Q: What does GGA-PBEsol give for Ca2Sn4BiSb3 [Pm]?
A: The volume is 27.3 A^3/atom.

Task: estimate the HSE result for a neutral Rb vacancy in RbMg4Sb3 [R-3m] (32-atom cell, from the pure elements) (remark: doubtful: it includes the strain energy of another functional's geometry).
Answer: defect formation energy 2.64 eV

Task: estimate the GGA-PBEsol result for substitutional Co on the Ni site (CoNi) in Sc4IrNiCu2 [R-3m] (1 in 4).
Answer: average DOS within approximately ±0.4 eV of the Fermi level 0.672 states/eV per atom

Task: estimate the r²SCAN result for a neutral vacant Li site (VLi) in LiCa2ReO6 [C2/m] (40-atom cell).
Answer: total spin magnetic moment of the cell 0.995 μ_B and maximum spin magnetic moment on a single atom 0.070 μ_B

Q: What does LDA give for an ultrathin sheet of HfSe3 [P21/m] (2 layers)?
A: The valence band maximum below the vacuum level is 5.42 eV.

Task: estimate the GGA-PBEsol result for Mg2La3In4 [C2/m].
Answer: average DOS within approximately ±0.2 eV of the Fermi level 0.729 states/eV per atom

Task: estimate the r²SCAN result for Be substituting for Si in Si [Ia-3] (1 in 64).
Answer: substitution energy E_sub 1.38 eV

Q: What does GGA-PBEsol give for substitutional Co on the Ru site (CoRu) (8-fold site) in Y3NbRu4 [P4/mmm] (1 in 16)?
A: The average DOS within approximately ±0.4 eV of the Fermi level is 0.548 states/eV per atom.

Task: estimate the r²SCAN result for substitutional Au on the Al site (AuAl) in D0c Pt3Al (1 in 8).
Answer: substitution energy E_sub 3.77 eV

Task: estimate the HSE result for a (010)-oriented surface of Cu6Zn5Al [Cmmm] (18.9 Å film) (remark: doubtful: it includes the strain energy of another functional's geometry).
Answer: specific surface energy 1.23 J/m2

Task: estimate the HSE result for PtAg [R-3m].
Answer: calculated band gap Eg 0.00 eV

Q: What does GGA-PBEsol give for an ultrathin sheet of MnPdO4?
A: The maximum spin magnetic moment on a single atom is 2.582 μ_B.

Task: estimate the PBEsol+DMFT result for the (10-10) surface of Ti3Co2Ga3 [P-62m] (5.7 Å film).
Answer: maximum long-time d-shell magnetic moment in the paramagnetic phase 0.139 μ_B, largest instantaneous d-shell magnetic moment 1.640 μ_B and mass enhancement factor 1.200

Q: What does GGA-PBEsol give for LiBaAlF6 [P312]?
A: The E_form is -3.60 eV/atom.

Task: estimate the rev-vdW-DF2 result for Ca2Tl2S2BrCl [Pm].
Answer: volume 28.5 A^3/atom

Task: estimate the GGA-PBEsol result for substitutional In on the Sc site (InSc) (14-fold site) in Sc3Se [Pnma] (1 in 24).
Answer: average DOS within approximately ±0.4 eV of the Fermi level 1.012 states/eV per atom

Task: estimate the GGA-PBEsol result for a (001)-oriented surface of AuAg4 [I4/mmm] (10.3 Å film) (remark: doubtful).
Answer: E_vac − EF 4.31 eV

Q: What does HSE give for substitutional Si on the In site (SiIn) in D019 Ni3In (1 in 6) (remark: doubtful: it includes the strain energy of another functional's geometry)?
A: The substitution energy E_sub is -0.74 eV.

Task: estimate the HSE12+SOC result for a (100)-oriented surface of ScZr2In3 [Cmmm] (6.6 Å film) (remark: doubtful: it includes the strain energy of another functional's geometry).
Answer: specific surface energy 1.33 J/m2

Task: estimate the PBEsol+D3(BJ) result for CaZnAs [C2/m].
Answer: calculated band gap Eg 0.35 eV

Q: What does GGA-PBEsol give for a (11-20)-oriented surface of Mn2AuN [R-3m] (7.2 Å film)?
A: The specific surface energy is 1.90 J/m2.

Q: What does HSE give for substitutional O on the P site (OP) in BaCu2P4 [Fddd] (1 in 24)?
A: The substitution energy E_sub is -0.98 eV.

Q: What does HSE give for a (110)-oriented surface of MnCo2Ga8 [Cmmm] (19.2 Å film) (remark: doubtful)?
A: The E_vac − EF is 4.23 eV.

Task: estimate the TM result for a (11-20)-oriented surface of CsPbTlCl6 [P312] (14.4 Å film).
Answer: valence band maximum below the vacuum level 6.86 eV